Calculated properties

Formula & Space group & Case & Functional & Result \\
\hline
NaP2 & No. 12 & - & r2SCAN meta-GGA & Na RMS displacement per axis at 0 K 0.078 Å; P RMS displacement per axis at 0 K 0.055 Å \\
GeMoO4 & No. 109 & - & r²SCAN+U & percent a-axis strain at 1% volumetric strain 0.40; percent change in lattice parameter c per 1% change in volume 0.21 \\
Fe2Ge3O8 & No. 12 & at 600 K & r²SCAN+U & phonon frequency below which 50% of the heat is carried for a grain size of 100 nm 88 cm^-1; phonon frequency below which 90% of the heat is carried for a grain size of 100 nm 287 cm^-1 \\
Zr6GaBi2 & No. 189 & - & PBEsol + spin-orbit coupling & electrical resistivity along the a axis at 300 K 110 micro-ohm cm; ρ (I ∥ c) at 300 K 23 micro-ohm cm \\